Simulation summary

## MgZn2S3 (Imm2)
HSE06 hybrid DFT results
high-frequency dielectric constant ε_∞: 4.62
refraction index: 2.15
Δn: 0.015
normal-incidence reflectivity from ε_∞: 0.133
electronic polarisability: 16.1 Å³ per formula unit

## Ba2Ti11O24 (P1)
r2SCAN meta-GGA results
high-frequency dielectric constant ε_∞: 5.25
vibrational part of the static dielectric constant: 43.3
refraction index: 2.29
Δn: 0.233
normal-incidence reflectivity from ε_∞: 0.154
electronic polarisability: 63.0 Å³ per formula unit

## CaAu2O4 (I41/a, No. 88)
HSE06 hybrid DFT results
high-frequency dielectric constant ε_∞: 5.58
refraction index: 2.36
Δn: 0.298
normal-incidence reflectivity from ε_∞: 0.164
electronic polarisability: 13.1 Å³ per formula unit

## K5Na(S2O6)2Cl2 (P4/mnc, No. 128)
r2SCAN meta-GGA results
remark: has imaginary modes
high-frequency dielectric constant ε_∞: 2.34
refraction index: 1.53
Δn: 0.017
normal-incidence reflectivity from ε_∞: 0.044
electronic polarisability: 30.8 Å³ per formula unit
highest polar longitudinal optical phonon frequency: 1272 cm-1

## NH6PO4 (I-42d)
HSE06 hybrid DFT results
high-frequency dielectric constant ε_∞: 2.27
refraction index: 1.51
Δn: 0.071
normal-incidence reflectivity from ε_∞: 0.041
electronic polarisability: 7.37 Å³ per formula unit
experimental value: refractive index 1.525, size of the birefringence 0.045 (single crystal)

## rubidium trimolybdate (Rb2Mo3O10) (C2/c, No. 15)
r2SCAN meta-GGA results
high-frequency dielectric constant ε_∞: 3.05
vibrational part of the static dielectric constant: 4.66
refraction index: 1.75
Δn: 0.084
normal-incidence reflectivity from ε_∞: 0.074
electronic polarisability: 25.7 Å³ per formula unit

## austinite calcium zinc arsenate hydroxide
r2SCAN meta-GGA results
high-frequency dielectric constant ε_∞: 3.25
vibrational part of the static dielectric constant: 7.41
refraction index: 1.80
Δn: 0.030
normal-incidence reflectivity from ε_∞: 0.082
electronic polarisability: 10.2 Å³ per formula unit
experimental value: refractive index 1.763 (austinite, at 589 nm, middle principal value)

## Sr2Mn(BO3)2 (C2/m, No. 12)
r²SCAN+U and HSE06 results
high-frequency dielectric constant ε_∞: 3.10
vibrational part of the static dielectric constant: 8.06
refraction index: 1.76
Δn: 0.080
normal-incidence reflectivity from ε_∞: 0.076
electronic polarisability: 12.8 Å³ per formula unit